DFT results

Task: estimate the LAK result for AuY (Cmcm, orthorhombic) (structure optimized with r2SCAN, axes chosen so that b > c > a).
Answer: areal ballistic conductance for transport normal to the (111) plane 0.510 ×10¹⁵ S/m²

Task: estimate the r2SCAN result for Mo3Te4 (R-3, rhombohedral) (r2SCAN-optimized geometry).
Answer: areal ballistic conductance for transport normal to the (0001) plane 0.0520 ×10¹⁵ S/m², areal ballistic conductance for transport normal to the (10-10) plane 0.0796 ×10¹⁵ S/m², areal ballistic conductance for transport normal to the (11-20) plane 0.0784 ×10¹⁵ S/m² and areal ballistic conductance for transport normal to the (10-11) plane 0.0682 ×10¹⁵ S/m²

Q: What does RPBE give for CaPt5 (P6/mmm, hexagonal) (remark: not checked against measurements)?
A: The areal ballistic conductance for transport normal to the (0001) plane is 0.710 ×10¹⁵ S/m², the areal ballistic conductance for transport normal to the (10-10) plane is 0.507 ×10¹⁵ S/m², the areal ballistic conductance for transport normal to the (11-20) plane is 0.518 ×10¹⁵ S/m², the areal ballistic conductance for transport normal to the (10-11) plane is 0.696 ×10¹⁵ S/m² and the ballistic conductance per area, mean over all planes is 0.632 ×10¹⁵ S/m².

Task: estimate the LAK result for PdYZn (Pnma, orthorhombic) (relaxed using the r2SCAN functional, b the shortest axis and c the longest).
Answer: areal ballistic conductance for transport normal to the (111) plane 0.556 ×10¹⁵ S/m²

Q: What does LAK give for nickeline (AsNi) (r2SCAN-optimized geometry) (remark: the lattice has imaginary phonons at 295 K in one or more functionals)?
A: The areal ballistic conductance for transport normal to the (0001) plane is 0.966 ×10¹⁵ S/m², the areal ballistic conductance for transport normal to the (10-10) plane is 0.811 ×10¹⁵ S/m², the areal ballistic conductance for transport normal to the (11-20) plane is 0.838 ×10¹⁵ S/m² and the areal ballistic conductance for transport normal to the (10-11) plane is 0.834 ×10¹⁵ S/m².

Q: What does PBEsol give for GaHf5Sn3 (P6_3/mcm, hexagonal) (r2SCAN-optimized geometry)?
A: The areal ballistic conductance for transport normal to the (0001) plane is 0.499 ×10¹⁵ S/m², the areal ballistic conductance for transport normal to the (10-10) plane is 0.260 ×10¹⁵ S/m², the areal ballistic conductance for transport normal to the (11-20) plane is 0.263 ×10¹⁵ S/m² and the areal ballistic conductance for transport normal to the (10-11) plane is 0.439 ×10¹⁵ S/m².

Task: estimate the PBEsol result for Zr5Sb3P (P63/mcm) (r2SCAN structure).
Answer: areal ballistic conductance for transport normal to the (0001) plane 0.494 ×10¹⁵ S/m², areal ballistic conductance for transport normal to the (10-10) plane 0.331 ×10¹⁵ S/m², areal ballistic conductance for transport normal to the (11-20) plane 0.333 ×10¹⁵ S/m² and areal ballistic conductance for transport normal to the (10-11) plane 0.440 ×10¹⁵ S/m²

Q: What does r2SCAN give for AlHf3N (Cmcm, orthorhombic) (structure optimized with r2SCAN, axes chosen so that b > c > a)?
A: The areal ballistic conductance for transport normal to the (001) plane is 0.419 ×10¹⁵ S/m², the areal ballistic conductance for transport normal to the (100) plane is 0.726 ×10¹⁵ S/m², the areal ballistic conductance for transport normal to the (010) plane is 0.222 ×10¹⁵ S/m², the areal ballistic conductance for transport normal to the (110) plane is 0.700 ×10¹⁵ S/m², the areal ballistic conductance for transport normal to the (101) plane is 0.694 ×10¹⁵ S/m² and the areal ballistic conductance for transport normal to the (011) plane is 0.364 ×10¹⁵ S/m².

Q: What does LAK give for Ge4Y3 (Cmcm, orthorhombic) (r²SCAN geometry, a < b < c setting)?
A: The areal ballistic conductance for transport normal to the (111) plane is 0.283 ×10¹⁵ S/m².

Q: What does HSE06 give for Hg (P6/mmm, hexagonal) (r2SCAN-optimized geometry) (remark: the lattice has imaginary phonons at 295 K in one or more functionals)?
A: The areal ballistic conductance for transport normal to the (0001) plane is 0.237 ×10¹⁵ S/m², the areal ballistic conductance for transport normal to the (10-10) plane is 0.299 ×10¹⁵ S/m², the areal ballistic conductance for transport normal to the (11-20) plane is 0.299 ×10¹⁵ S/m² and the areal ballistic conductance for transport normal to the (10-11) plane is 0.260 ×10¹⁵ S/m².

Q: What does r2SCAN with spin–orbit coupling give for PtSn4-type IrSn4 (structure optimized with r2SCAN, axes chosen so that b > a > c)?
A: The areal ballistic conductance for transport normal to the (001) plane is 0.348 ×10¹⁵ S/m², the areal ballistic conductance for transport normal to the (100) plane is 0.360 ×10¹⁵ S/m², the areal ballistic conductance for transport normal to the (010) plane is 0.306 ×10¹⁵ S/m², the areal ballistic conductance for transport normal to the (110) plane is 0.366 ×10¹⁵ S/m², the areal ballistic conductance for transport normal to the (101) plane is 0.368 ×10¹⁵ S/m² and the areal ballistic conductance for transport normal to the (011) plane is 0.360 ×10¹⁵ S/m².

Q: What does HSE06 give for MgNi2Sn (Fm-3m, cubic) (r2SCAN-optimized geometry)?
A: The areal ballistic conductance for transport normal to the (001) plane is 0.906 ×10¹⁵ S/m², the areal ballistic conductance for transport normal to the (110) plane is 0.910 ×10¹⁵ S/m² and the areal ballistic conductance for transport normal to the (111) plane is 0.935 ×10¹⁵ S/m².

Q: What does PBEsol give for Cu2InLa2 (P4/mbm, tetragonal) (r2SCAN-optimized geometry)?
A: The areal ballistic conductance for transport normal to the (001) plane is 0.469 ×10¹⁵ S/m², the areal ballistic conductance for transport normal to the (100) plane is 0.379 ×10¹⁵ S/m², the areal ballistic conductance for transport normal to the (110) plane is 0.368 ×10¹⁵ S/m², the areal ballistic conductance for transport normal to the (101) plane is 0.470 ×10¹⁵ S/m² and the areal ballistic conductance for transport normal to the (111) plane is 0.468 ×10¹⁵ S/m².

Task: estimate the HSE06 result for orthorhombic GeNi2 (relaxed using the r2SCAN functional, b the shortest axis and c the longest).
Answer: areal ballistic conductance for transport normal to the (001) plane 0.542 ×10¹⁵ S/m², areal ballistic conductance for transport normal to the (100) plane 0.629 ×10¹⁵ S/m², areal ballistic conductance for transport normal to the (010) plane 0.590 ×10¹⁵ S/m², areal ballistic conductance for transport normal to the (110) plane 0.625 ×10¹⁵ S/m², areal ballistic conductance for transport normal to the (101) plane 0.625 ×10¹⁵ S/m² and areal ballistic conductance for transport normal to the (011) plane 0.582 ×10¹⁵ S/m²

Q: What does r2SCAN give for BeHfSi (P6_3/mmc, hexagonal) (r2SCAN-optimized geometry)?
A: The areal ballistic conductance for transport normal to the (0001) plane is 0.190 ×10¹⁵ S/m², the areal ballistic conductance for transport normal to the (10-10) plane is 0.183 ×10¹⁵ S/m², the areal ballistic conductance for transport normal to the (11-20) plane is 0.181 ×10¹⁵ S/m² and the areal ballistic conductance for transport normal to the (10-11) plane is 0.185 ×10¹⁵ S/m².

Task: estimate the PBEsol result for B2GaRh5Sc2 (P4/mbm, tetragonal) (r2SCAN-optimized geometry).
Answer: areal ballistic conductance for transport normal to the (001) plane 0.344 ×10¹⁵ S/m², areal ballistic conductance for transport normal to the (100) plane 0.201 ×10¹⁵ S/m², areal ballistic conductance for transport normal to the (110) plane 0.194 ×10¹⁵ S/m², areal ballistic conductance for transport normal to the (101) plane 0.337 ×10¹⁵ S/m² and areal ballistic conductance for transport normal to the (111) plane 0.329 ×10¹⁵ S/m²

Q: What does r2SCAN give for LuNi4Sn (F-43m) (r2SCAN structure)?
A: The areal ballistic conductance for transport normal to the (001) plane is 0.455 ×10¹⁵ S/m², the areal ballistic conductance for transport normal to the (110) plane is 0.481 ×10¹⁵ S/m² and the areal ballistic conductance for transport normal to the (111) plane is 0.489 ×10¹⁵ S/m².

Task: estimate the LAK result for 6R-CaSi2 (R-3m, rhombohedral) (r2SCAN-optimized geometry).
Answer: areal ballistic conductance for transport normal to the (0001) plane 0.0887 ×10¹⁵ S/m², areal ballistic conductance for transport normal to the (10-10) plane 0.158 ×10¹⁵ S/m², areal ballistic conductance for transport normal to the (11-20) plane 0.157 ×10¹⁵ S/m² and areal ballistic conductance for transport normal to the (10-11) plane 0.158 ×10¹⁵ S/m²

Q: What does HSE06 give for Y3Ir (Pnma) (r2SCAN structure, axes c < a < b)?
A: The areal ballistic conductance for transport normal to the (111) plane is 0.226 ×10¹⁵ S/m².

Q: What does PBEsol give for InLi2Pt (F-43m, cubic) (r2SCAN-optimized geometry)?
A: The areal ballistic conductance for transport normal to the (001) plane is 0.819 ×10¹⁵ S/m², the areal ballistic conductance for transport normal to the (110) plane is 0.780 ×10¹⁵ S/m² and the areal ballistic conductance for transport normal to the (111) plane is 0.785 ×10¹⁵ S/m².

Task: estimate the HSE06 result for Ag3Pt (Pm-3m, cubic) (r2SCAN-optimized geometry).
Answer: areal ballistic conductance for transport normal to the (001) plane 0.692 ×10¹⁵ S/m², areal ballistic conductance for transport normal to the (110) plane 0.730 ×10¹⁵ S/m² and areal ballistic conductance for transport normal to the (111) plane 0.718 ×10¹⁵ S/m²

Task: estimate the PBEsol result for Ge3LaRh (I4mm, tetragonal) (r2SCAN-optimized geometry).
Answer: areal ballistic conductance for transport normal to the (001) plane 0.385 ×10¹⁵ S/m², areal ballistic conductance for transport normal to the (100) plane 0.377 ×10¹⁵ S/m², areal ballistic conductance for transport normal to the (110) plane 0.373 ×10¹⁵ S/m², areal ballistic conductance for transport normal to the (101) plane 0.388 ×10¹⁵ S/m² and areal ballistic conductance for transport normal to the (111) plane 0.379 ×10¹⁵ S/m²

Q: What does LAK give for Zr3Al (Pm-3m) (remark: not checked against measurements)?
A: The areal ballistic conductance for transport normal to the (001) plane is 0.523 ×10¹⁵ S/m², the areal ballistic conductance for transport normal to the (110) plane is 0.521 ×10¹⁵ S/m², the areal ballistic conductance for transport normal to the (111) plane is 0.505 ×10¹⁵ S/m² and the ballistic conductance per area, mean over all planes is 0.520 ×10¹⁵ S/m².

Task: estimate the TASK result for FeB-type BTi (remark: not checked against measurements).
Answer: areal ballistic conductance for transport normal to the (001) plane 0.559 ×10¹⁵ S/m², areal ballistic conductance for transport normal to the (100) plane 0.504 ×10¹⁵ S/m², areal ballistic conductance for transport normal to the (010) plane 1.02 ×10¹⁵ S/m², areal ballistic conductance for transport normal to the (110) plane 0.937 ×10¹⁵ S/m², areal ballistic conductance for transport normal to the (101) plane 0.532 ×10¹⁵ S/m² and areal ballistic conductance for transport normal to the (011) plane 0.893 ×10¹⁵ S/m²

Q: What does HSE06 give for hcp Ca (P63/mmc) (remark: not checked against measurements)?
A: The areal ballistic conductance for transport normal to the (0001) plane is 0.540 ×10¹⁵ S/m², the areal ballistic conductance for transport normal to the (10-10) plane is 0.499 ×10¹⁵ S/m², the areal ballistic conductance for transport normal to the (11-20) plane is 0.502 ×10¹⁵ S/m², the areal ballistic conductance for transport normal to the (10-11) plane is 0.521 ×10¹⁵ S/m² and the ballistic conductance per area, mean over all planes is 0.521 ×10¹⁵ S/m².

Q: What does r2SCAN with spin–orbit coupling give for Be12Pd (I4/mmm, tetragonal) (r2SCAN-optimized geometry)?
A: The areal ballistic conductance for transport normal to the (001) plane is 0.414 ×10¹⁵ S/m², the areal ballistic conductance for transport normal to the (100) plane is 0.318 ×10¹⁵ S/m², the areal ballistic conductance for transport normal to the (110) plane is 0.300 ×10¹⁵ S/m², the areal ballistic conductance for transport normal to the (101) plane is 0.402 ×10¹⁵ S/m² and the areal ballistic conductance for transport normal to the (111) plane is 0.392 ×10¹⁵ S/m².

Task: estimate the PBEsol result for γ-HZr (r2SCAN-optimized geometry).
Answer: areal ballistic conductance for transport normal to the (001) plane 0.736 ×10¹⁵ S/m², areal ballistic conductance for transport normal to the (100) plane 0.454 ×10¹⁵ S/m², areal ballistic conductance for transport normal to the (110) plane 0.456 ×10¹⁵ S/m², areal ballistic conductance for transport normal to the (101) plane 0.589 ×10¹⁵ S/m² and areal ballistic conductance for transport normal to the (111) plane 0.549 ×10¹⁵ S/m²

Task: estimate the PBEsol result for B19 IrMo (Pmma, orthorhombic) (remark: not checked against measurements).
Answer: areal ballistic conductance for transport normal to the (001) plane 0.909 ×10¹⁵ S/m², areal ballistic conductance for transport normal to the (100) plane 1.13 ×10¹⁵ S/m², areal ballistic conductance for transport normal to the (010) plane 1.15 ×10¹⁵ S/m², areal ballistic conductance for transport normal to the (110) plane 1.19 ×10¹⁵ S/m², areal ballistic conductance for transport normal to the (101) plane 1.08 ×10¹⁵ S/m² and areal ballistic conductance for transport normal to the (011) plane 1.12 ×10¹⁵ S/m²

Task: estimate the r2SCAN with spin–orbit coupling result for LaOsSi3 (I4mm, tetragonal) (r2SCAN-optimized geometry).
Answer: areal ballistic conductance for transport normal to the (001) plane 0.510 ×10¹⁵ S/m², areal ballistic conductance for transport normal to the (100) plane 0.357 ×10¹⁵ S/m², areal ballistic conductance for transport normal to the (110) plane 0.344 ×10¹⁵ S/m², areal ballistic conductance for transport normal to the (101) plane 0.391 ×10¹⁵ S/m² and areal ballistic conductance for transport normal to the (111) plane 0.366 ×10¹⁵ S/m²

Task: estimate the PBEsol result for TiP-type HfP (r2SCAN-optimized geometry).
Answer: areal ballistic conductance for transport normal to the (0001) plane 0.223 ×10¹⁵ S/m², areal ballistic conductance for transport normal to the (10-10) plane 0.306 ×10¹⁵ S/m², areal ballistic conductance for transport normal to the (11-20) plane 0.311 ×10¹⁵ S/m² and areal ballistic conductance for transport normal to the (10-11) plane 0.301 ×10¹⁵ S/m²

Task: estimate the r2SCAN with spin–orbit coupling result for CaHgSn (P6_3mc, hexagonal) (r2SCAN-optimized geometry).
Answer: areal ballistic conductance for transport normal to the (0001) plane 0.0454 ×10¹⁵ S/m², areal ballistic conductance for transport normal to the (10-10) plane 0.0728 ×10¹⁵ S/m², areal ballistic conductance for transport normal to the (11-20) plane 0.0734 ×10¹⁵ S/m² and areal ballistic conductance for transport normal to the (10-11) plane 0.0684 ×10¹⁵ S/m²

Task: estimate the PBEsol result for Al3La5Ni2 (Cmcm, orthorhombic) (r2SCAN-relaxed structure, b < c < a).
Answer: areal ballistic conductance for transport normal to the (111) plane 0.261 ×10¹⁵ S/m²